DFT results

| Formula | Space group | Method | Electrical resistivity of a square nanowire 8 nm wide at room temperature (r2SCAN, with any SOC correction) [μΩ cm] | τ_Drude(300 K) [fs] | Phonon-limited resistivity at 77 K from the Ziman formula (r2SCAN, including any spin-orbit correction) [μΩ cm] | r2SCAN plasma frequency [eV] | d ln ρe-ph/dT at room temperature (r2SCAN, SOC-corrected where applicable) [% per K] | r2SCAN electrical resistivity anisotropy ratio (max/min, including any SOC correction) |
|---|---|---|---|---|---|---|---|---|
| Ti2Si | I4/mcm | r2SCAN | 26.5 | 19.4 | 2.34 | 3.14 | 0.398 | 2.00 |